{"formula": "gaseous CH2FCH2F⁻", "case": "doublet, in loosely held pieces, anion of: 1,2-difluoroethane", "xc": "ωB97X-D3(BJ)", "remark": "the ion is at best metastable", "least positive Hirshfeld partial charge among the fluorine atoms [e]": -0.74, "max. Hirshfeld charge on one F atom [e]": -0.18, "minimum F atomic spin population (Hirshfeld)": 0.00, "maximum Hirshfeld net spin (α − β) at any one fluorine centre": 0.02}
{"formula": "gaseous CF3CHO⁻", "case": "doublet, anion of: trifluoroacetaldehyde", "xc": "ωB97X-D3(BJ)", "least positive Hirshfeld partial charge among the fluorine atoms [e]": -0.17, "max. Hirshfeld charge on one F atom [e]": -0.14, "Hirshfeld charge on the C atom not bonded to H [e]": 0.12, "Hirshfeld group charge of CH [e]": -0.21, "charge on the O atom from Hirshfeld population analysis (HPA) [e]": -0.45, "minimum F atomic spin population (Hirshfeld)": 0.02}